{"formula": "orthorhombic C2H2Cl2N2PbS2", "sg": "P212121", "xc": "r²SCAN+rVV10", "bulk modulus [GPa]": 19}
{"formula": "monoclinic Ca2Ti2SnO8", "sg": "C2/m", "xc": "r²SCAN", "G-modulus [GPa]": 44.1, "elastic modulus [GPa]": 119, "Poisson's ratio ν": 0.35, "crystallographic density D_x [g/cm^3]": 4.19, "bulk modulus under hydrostatic loading [GPa]": 128, "A_U": 2.4}
{"formula": "Na2InPuI6", "sg": "R3", "xc": "r²SCAN+rVV10", "NN Pu–I separation [Å]": 3.10, "NN Na–I separation [Å]": 3.15, "NN In–I separation [Å]": 3.34}
{"formula": "monoclinic Ag2HgCl2F2", "sg": "C2/m", "xc": "r²SCAN", "average Bader volume of Ag [Å3]": 19.8, "average Bader volume of Hg [Å3]": 19.5, "average Bader volume of Cl [Å3]": 26.2, "average Bader volume of F [Å3]": 14.2}
{"formula": "orthorhombic La2Ru3", "sg": "Cmce", "xc": "r²SCAN", "EFG V_zz (La) [×10²¹ V/m²]": 8.56, "electric field gradient asymmetry η at the lanthanum nucleus": 0.71, "La quadrupolar coupling constant C_Q (absolute value) [MHz]": 42.7, "highest La NQR frequency [MHz]": 8.66}
{"formula": "Ca2BiSb", "sg": "R3m", "xc": "r²SCAN+rVV10", "NN Bi–Sb separation [Å]": 3.05, "NN Ca–Sb separation [Å]": 3.15}
{"formula": "rhombohedral YAl3Ge3", "sg": "R-3", "xc": "r²SCAN", "EFG V_zz (Y) [×10²¹ V/m²]": 0.52, "electric field gradient asymmetry η at the yttrium nucleus": 0.00, "EFG V_zz (Al) [×10²¹ V/m²]": -0.38, "electric field gradient asymmetry η at the aluminum nucleus": 0.86, "Al quadrupolar coupling constant C_Q (absolute value) [MHz]": 1.36, "highest Al NQR frequency [MHz]": 0.367}
{"formula": "hexagonal Mg5Ga", "sg": "P-6m2", "xc": "r²SCAN", "NN Mg–Ga separation [Å]": 2.87, "Mg–Mg nearest-neighbor distance [Å]": 3.15}
{"formula": "Sr2PdSn6", "sg": "P-3m1", "xc": "r²SCAN", "G-modulus [GPa]": 21.0, "elastic modulus [GPa]": 55.2, "Poisson's ratio ν": 0.32, "crystallographic density D_x [g/cm^3]": 6.80, "bulk modulus under hydrostatic loading [GPa]": 49.7, "A_U": 0.23}
{"formula": "In", "sg": "R-3m", "xc": "r²SCAN", "imaginary part of the interband dielectric function at 3 eV": 3.6, "imaginary part of the interband dielectric function at 5 eV": 0.79}
{"formula": "tetragonal Ta4Rh5In", "sg": "P4/mmm", "xc": "r²SCAN", "5p orbital population per In atom (occupied states)": 2.2, "occupied In 5p band center relative to the Fermi level [eV]": -4.13}
{"formula": "monoclinic C10H12IN3O6S", "sg": "P21/m", "xc": "r²SCAN+rVV10", "m*_DOS (electrons) [mₑ]": 16, "effective conduction band density of states (300 K) [cm^-3]": 1.6e+21, "energy difference between the first and second conduction bands [eV]": 0.00, "hole effective mass [mₑ]": 4.4, "valence-band density-of-states effective mass [mₑ]": 4.8, "N_v at 300 K [cm^-3]": 2.6e+20}
{"formula": "tetragonal Fr2CaBr2Cl2", "sg": "I4/mmm", "xc": "r²SCAN+rVV10", "volume per atom [Å³ per atom]": 37.8}
{"formula": "KDy2Cl7", "sg": "P21/c", "xc": "r²SCAN+rVV10", "hole effective mass at 2° from the a* axis [mₑ]": 3.5, "hole effective mass at 2° from the c axis [mₑ]": 5.9, "effective mass of holes in the b direction [mₑ]": 25}
{"formula": "K2CrF8", "sg": "C2/m", "xc": "r²SCAN", "NN Cr–F separation [Å]": 1.73, "F–F nearest-neighbor distance [Å]": 1.98, "NN K–F separation [Å]": 2.59}
{"formula": "orthorhombic Al2Te2Se", "sg": "Imm2", "xc": "r²SCAN+rVV10", "G-modulus [GPa]": 18.9, "elastic modulus [GPa]": 46.9, "Poisson's ratio ν": 0.24, "crystallographic density D_x [g/cm^3]": 4.33, "bulk modulus under hydrostatic loading [GPa]": 28.8, "A_U": 1.4}